First-principles data

InAl₂N₃ in P3̄m1, +1% uniaxial strain along [1-100] by DFT (r2SCAN) -> cell length a 3.021 Å, c-axis length 7.447 Å, calculated density 5.987 g/cm3, mean nearest-neighbor separation 2.092 Å, shortest N–X distance (X in the first shell) 2.052 Å, longest N bond length in the first coordination shell 2.278 Å
InGa₃N₃As in P3m1, on the lattice of InAl3N3As by WC -> density of electronic states g(E) within roughly 0.2 eV on either side of the Fermi level 0.108 states/eV per atom
Ca₄OS₃ in Pmn2₁, +3.6% shear strain between [100] and [010] by PET-MAD-S 1.6 (machine-learned potential) -> lowest optical-branch frequency at the BZ center (negative for an imaginary mode) 46.59 1/cm
BaHfAs₂O₈ in C2/m by DFT-PBEsol -> compression modulus 51 GPa
Pd₅Ag₃ in Cmmm, +0.8% uniaxial strain along [010] by EAM (force field) -> strain energy E_s 0.197 meV/atom, uniaxial stress σ (positive in tension) 0.513 GPa
Cs₂Mg₂Si₂O₇ in P3̄1m by PET-OMAD-S (machine-learned potential) (remark: without LO-TO splitting) -> highest phonon wavenumber at q = 0 (without LO–TO splitting) 844 1/cm
ordered SrSe₀.₅Te₀.₅ in P4/mmm by r2SCANh -> theoretical band gap 2.8 eV
SrAg₂GeP in I4mm by MACE-MPA-0 (machine-learned potential) -> G_H 29.49 GPa, Hill-averaged Young's modulus 75.99 GPa, elastic tensor component C11 105.6 GPa, elastic tensor component C12 24.72 GPa, elastic tensor component C13 46.16 GPa, elastic tensor component C33 93.66 GPa
Zr2CuAs4 in P-4m2 by PET-OMat-S (machine-learned potential) -> average volume per atom 19 Å³ per atom
ordered In₀.₅Ga₀.₅P₀.₅Sb₀.₅ in Cc by DFT-PBEsol -> formation energy per atom -0.2 eV per atom
InPtPd₂ in P4/mmm by SOGGA11 -> formation energy per atom -0.4 eV per atom
CdGePAs in R3m by DFT-PBEsol -> Debye temperature from elastic wave velocities 239.2 K
CuTaO3 in C2/m by hybrid DFT (HSE06) -> calculated density 6.876 g/cm3, mean nearest-neighbor separation 1.849 Å, cell length a 9.567 Å, cell length b 8.562 Å, c-axis length 6.904 Å, lattice angle β of the conventional cell 87.78 °
TiNbSi₂As₂ in P4mm by hybrid DFT (HSE06) -> formation energy per atom -0.7 eV per atom
AgMgZnGaS4 in I-4 by r2SCAN+D4 -> one-third of the trace of the high-frequency dielectric tensor 5.272, long-wavelength index of refraction (isotropic average) 2.296, refractive index difference n_e − n_o -0.033
CaSnSe₂ in R3̄m by DFT (LDA) -> direction-averaged hole mass m_h (harmonic mean) 0.258 m₀
TaMoN₂ in P6̄ by PET-OMat-S (machine-learned potential) -> compression modulus 323 GPa
Hf₂Pb in Cmcm by DFT (r2SCAN) -> average volume per atom 22 Å³ per atom
ordered CdS₀.₂₅Se₀.₅Te₀.₂₅ in R3m by MACE-MPA-0 (machine-learned potential) (remark: without LO-TO splitting) -> highest phonon wavenumber at q = 0 (without LO–TO splitting) 247 1/cm
BeCdO2 in Pmn21 by hybrid DFT (HSE06) -> theoretical band gap 2.7 eV
NbV₃Ni₂ in Fmm2, on the lattice of Ta3NbNi2 by PET-OMat-S (machine-learned potential) -> lowest optical-branch frequency at the BZ center (negative for an imaginary mode) 98.27 1/cm
ordered Mg₀.₅Cd₀.₅S₀.₇₅Te₀.₂₅ in R3m by PET-OMat-S (machine-learned potential) -> formation energy per atom -0.9 eV per atom
Rb₂Au₂HfS₄ in C222 by DFT-PBEsol -> polycrystalline shear wave velocity 1.583 km/s, Debye temperature from elastic wave velocities 177.9 K
Hf₃NbCN₃ in Pmmm by DFT-PBEsol -> density of electronic states g(E) within roughly 0.2 eV on either side of the Fermi level 0.305 states/eV per atom, G_H 180.7 GPa, Hill-averaged Young's modulus 447.5 GPa, Hill-averaged Poisson ratio 0.238, speed of sound (longitudinal, polycrystalline) 6.503 km/s, polycrystalline shear wave velocity 3.811 km/s
SnZrCl₆ in R3̄, +1.6% uniaxial strain along [0001], other dimensions held by PET-MAD-S 1.6 (machine-learned potential) -> lowest optical-branch frequency at the BZ center (negative for an imaginary mode) 27.58 1/cm
Ta3CN2 in Amm2 by rev-vdW-DF2 -> average volume per atom 12 Å³ per atom
GeFBr in Pmn21 by hybrid DFT (HSE06) -> theoretical band gap 3.8 eV
CaAl2C2 in P-3m1 by PET-OMat-S+D3(BJ) (machine-learned potential) -> average volume per atom 13 Å³ per atom
BaAu in P6₃/mmc, on the lattice of BaIr by DFT-PBEsol -> density of electronic states g(E) within roughly 0.2 eV on either side of the Fermi level 0.755 states/eV per atom, mean magnitude of the group velocity on the Fermi surface 4.207 10⁵ m/s, Drude plasma energy ħω_p averaged over directions 3.994 eV, ω_p (basal plane) 3.360 eV, bare c-axis plasma frequency ω_p,c 5.029 eV, orientation-averaged ρλ product 16.19 10⁻¹⁶ Ω m²
LaPd₅P in P4/mmm by r2SCAN+SOC -> theoretical band gap 0.0 eV
La₃As₂Bi in P3̄m1 by MACE-MPA-0 (machine-learned potential) (remark: without LO-TO splitting) -> highest phonon wavenumber at q = 0 (without LO–TO splitting) 160 1/cm
ScLaPt2Al2 in P-3m1 by mBEEF -> average volume per atom 20 Å³ per atom